First-principles data

Crystal	System	Theory	Remark	Result
clean Mo(110) surface	reaction Mo(NtBu)2(NMe2)2 → Mo(NtBu)2(NMe2)* + NMe2* (Mo(NtBu)2(NMe2)2 = bis(tert-butylimido)bis(dimethylamido)molybdenum) at a full inhibitor layer of aniline (bound by aniline → C6H6N* + ½ H2; 2.6 per nm²), supercell area of 1.54 nm²	rev-vdW-DF2//r2SCAN+rVV10	not checked against measurements; from a constrained structure, not a true saddle	ETS relative to the separated reactants 2.76 eV; activation energy Ea referenced to the adsorbed state 3.52 eV; inhibitor-induced shift in transition-state energy (inhibited minus uninhibited surface, each at its best site) 6.77 eV
unimolecular decomposition of SiOCl(g) to SiCl(g) and O(g)	-	PBE0-D3(BJ)//ωB97X-D3(BJ)	not checked against measurements	ΔE_diss(0 K) 5.48 eV